With r2SCAN on r2SCAN+rVV10 geometries, we obtain for a surface O atom (bonded to H, and to C of the adsorbate; accepting an H bond from O, donating an H bond to O; 1.3 Å above the adsorbate-free surface's top heavy atom) beside reacted butanal (turned into C4H9O2 (with OH from the slab, on Si)) on α-cristobalite SiO₂(101) surface with 4.9 single silanol groups per nm² (surface coverage 0.61 nm⁻²) (remark: other products may be lower) a Bader charge of O (ground state) of -1.21 e and a Bader charge of O (with the core hole, counting its charge) of -0.76 e.
With r2SCAN on r2SCAN+rVV10 geometries, we obtain for an O atom (in C5MoO5; bonded to C, and to Hf of the surface; one of 2 alike) of the adsorbed product of the step Mo(CO)6 → Mo(CO)5* + CO on hydroxylated monoclinic HfO2(-111), with 2.3 terminal OH and 2.3 bridging OH per nm² (coverage 0.76 per nm²) (remark: the product may have lower forms) a Bader charge of O (ground state) of -1.22 e, a Bader charge of O (with the core hole, counting its charge) of -0.74 e and an adsorbate's gain of Bader electrons with the core hole (which overstates the charge transfer) of 0.15.
With r2SCAN on r2SCAN+rVV10 geometries, we obtain for a surface O atom (bonded to 2 Al, and to Si of the adsorbate; accepting an H bond from O; 0.2 Å above the adsorbate-free surface's top heavy atom) beside the adsorbed product of the step O-H* + SiMe3Cl → O-SiMe3* + HCl on hydroxylated α-Al₂O₃(0001) surface with 15.3 bridging OH groups per nm² (surface coverage 0.73 nm⁻²) (remark: the product may have lower forms) a Bader charge of O (ground state) of -1.64 e and a Bader charge of O (with the core hole, counting its charge) of -0.94 e.
Calculations on an antimony-on-gallium substitution (SbGa) in IGZO (InGaZnO₄) (P2/m) (+2 charge state, Ga and Zn arranged in ordered rows) with r2SCAN meta-GGA yield a Bader charge of O (mean over 4 atoms 1.9 Å from the defect's centre) of -1.27 e, a Bader charge of O (one atom 2.1 Å from the defect's centre) of -1.29 e, a Bader charge of Ga (one atom 3.2 Å from the defect's centre) of 1.91 e, a Bader charge of Zn (mean over 2 atoms 3.3 Å from the defect's centre) of 1.32 e, a Bader charge of Ga (mean over 2 atoms 3.4 Å from the defect's centre) of 1.93 e and a Bader charge of Zn (mean over 4 atoms 3.4 Å from the defect's centre) of 1.33 e.